| formula | space group | method | result |
|---|---|---|---|
| Pa₂BiS₆ | P3̄, trigonal | HSE06 with spin-orbit coupling | HSE06 direct–fundamental gap difference including SOC 0.05 eV; HSE06 energy gap without minus with spin-orbit interaction -0.15 eV |
| AcTlS₂ | P4/mmm, tetragonal | HSE06 with spin-orbit coupling | HSE06 direct–fundamental gap difference including SOC 0.00 eV; HSE06 energy gap without minus with spin-orbit interaction 0.01 eV |
| CuIn2AsS2 | I-4m2 | HSE06 with spin-orbit coupling | HSE06 direct–fundamental gap difference including SOC 0.00 eV; HSE06 energy gap without minus with spin-orbit interaction 0.01 eV |
| HgAg₂Cs₂As₂ | C2/m, monoclinic | HSE06 with spin-orbit coupling | HSE06 direct–fundamental gap difference including SOC 0.00 eV; HSE06 energy gap without minus with spin-orbit interaction 0.03 eV |
| PbSiH₃ | P3̄m1, trigonal | HSE06 with spin-orbit coupling | HSE06 direct–fundamental gap difference including SOC 0.16 eV; HSE06 energy gap without minus with spin-orbit interaction -0.98 eV; HSE06 band gap without SOC 0.00 eV |
| Na4Ba2Pb2Te3 | R-3m | HSE06 with spin-orbit coupling | HSE06 direct–fundamental gap difference including SOC 0.10 eV; HSE06 energy gap without minus with spin-orbit interaction -0.26 eV; HSE06 band gap without SOC 0.00 eV |
| Mg6Bi3As | P-3m1 | HSE06 with spin-orbit coupling | HSE06 direct–fundamental gap difference including SOC 0.02 eV; HSE06 energy gap without minus with spin-orbit interaction 0.42 eV |
| Au₄Ag₁₂Te₇Se | P1, triclinic | HSE06 with spin-orbit coupling | HSE06 direct–fundamental gap difference including SOC 0.08 eV; HSE06 energy gap without minus with spin-orbit interaction 0.08 eV |